Simulation summary

crystal, system, theory, remark, log10 of the pre-exponential factor for the reaction from the adsorbed state in s⁻¹ at 250 °C, "common logarithm of the forward reaction rate coefficient (per second, from the adsorbed state) at 250 °C"
amorphous HfO2 with 6.7 OH/nm², "reaction O-[C3H9Si]* + ZrCl4 → O-ZrCl3* + [C3H9Si]Cl at a full inhibitor layer of (dimethylamino)trimethylsilane (bound by SiMe3(NMe2) + H* → SiC3H9* + C2H7N; 2.5 per nm²), less one molecule per cell,, 10 Pa gas pressure, 1.19 nm² cell", transition-state theory on r2SCAN+rVV10, not checked against measurements; one patch of a glass that a learned potential made; with estimated vibrations, 13.1, -9.2